Computed values

## bilayer WSSe in AbA/AbA stacking with the Se planes facing (bottom layer S-W-Se, top layer Se-W-S, read upward), under a vertical pressure of 2 GPa, sites lettered from the bottom, anions in capitals
optB86b-vdW results
remark: not checked against measurements; sensitive to the choice of valence shells
ΔE (ΔH under pressure) vs. AbA BcB stacking: 125.36 meV per unit cell
spacing of the atomic planes bounding the van der Waals gap: 3.574 Å

## a bilayer of MoSSe (Se-Mo-S from the bottom) on MoSSe (S-Mo-Se from the bottom) in AbA AbA stacking, under a vertical pressure of 2 GPa, sites lettered from the bottom, anions in capitals
HSE06-D3(BJ) on r²SCAN+rVV10 geometries results
remark: not checked against measurements; sensitive to the layer spacing, which this method didn't relax
ΔE (ΔH under pressure) vs. AbA BcB stacking: 191.26 meV per unit cell